DFT results

Ba2AlTaO6 (#225)
functional: HSE06
E_f: -3.1 eV/atom

ordered Mg0.75Cd0.25O (#215)
functional: LDA
E_f: -2.5 eV/atom

GaAlO3 (#11)
functional: optB88-vdW
E_f: -2.7 eV/atom

ReAlPb (#129)
functional: AM05
remark: doubtful: it includes the strain energy of another functional's geometry
E_f: 0.3 eV/atom

ZrVI6 (#162)
functional: LDA
remark: not the ground state; doubtful: it includes the strain energy of another functional's geometry
E_f: -1.1 eV/atom

TiNb2Mn (#71)
functional: HSE06
E_f: 0.3 eV/atom

CuZn3Te4 (P-43m)
functional: PET-OMat-S (machine-learned potential)
E_f: -0.3 eV/atom

ordered Cd0.5Zn0.5Se (#8)
functional: optB86b-vdW
remark: doubtful: it includes the strain energy of another functional's geometry
E_f: -0.6 eV/atom

Ga4AlN5 (I-4)
functional: PET-OMat-S+D3(BJ) (machine-learned potential)
E_f: -0.8 eV/atom

Mg3InAlS6 (R3m)
functional: HSE06+D3(BJ)
E_f: -1.3 eV/atom

AlB2-type ZrB2 (P6/mmm)
functional: r2SCAN+rVV10
E_f: -1.1 eV/atom
measured: formation enthalpy = -76.7 kcal/mol (reference value adopted for thermochemical estimates)

Ag4Au4SeS3 (Cm)
functional: PBEsol
E_f: 0.0 eV/atom

HfZr2GeO8 (#12)
functional: PBEsol
E_f: -3.0 eV/atom

TaVCN (#44)
functional: r2SCAN+rVV10
remark: doubtful: it includes the strain energy of another functional's geometry
E_f: -0.8 eV/atom

MoRh2 (#71)
functional: MACE-MPA-0 (machine-learned potential)
E_f: -0.2 eV/atom

ZnSnF6 (#149)
functional: vdW-DF2
E_f: -2.6 eV/atom